Simulation summary

crystal  space group  theory  result
LaNiSi3  #107  r2SCAN meta-GGA  surface energy weighted by Wulff facet area fractions 1.18 J/m2; Wulff area ratio A_{hkl}/A_total for the dominant form 42 %; Wulff shape flatness 1; degree of elongation of the equilibrium particle shape 1.16; degree of sphericity of the equilibrium crystal habit 0.95; formation energy ΔEf for a 5 nm crystallite -0.509 eV/atom
Ba6As3O2  I4/mmm  r2SCAN+rVV10  degree of elongation of the equilibrium particle shape 1; Wulff shape flatness 1.276; Wulff area ratio A_{hkl}/A_total for the dominant form 52 %; surface energy weighted by Wulff facet area fractions 0.51 J/m2; formation energy ΔEf for a 5 nm crystallite -1.713 eV/atom; degree of sphericity of the equilibrium crystal habit 0.88